Computed values

PbCd$_3$SSe$_3$ in Pmm2, #25, neutral antisite Se on the Pb sublattice, supercell size: 32 atoms, reference: pure elements by DFT-HSE06 -> formation energy 1.32 eV
HfTi$_3$P$_2$ in I4mm, #107, neutral Hf vacancy defect, supercell size: 30 atoms, reference: pure elements by vdW-DF3-opt2 (remark: doubtful: it includes the strain energy of another functional's geometry) -> formation energy 3.63 eV
Fe$_7$Co in R$\bar{3}$m, #166, neutral Fe vacancy defect (site 4 of 4), 32-atom supercell, Co-rich conditions by PET-OMat-S (machine-learned potential) -> formation energy 2.25 eV
Sc$_3$Rh$_4$Ga in R$\bar{3}$m, #166, neutral Sc vacancy defect (8-fold site), supercell size: 32 atoms, reference: pure elements by SevenNet-l3i5 (machine-learned potential) -> formation energy 2.98 eV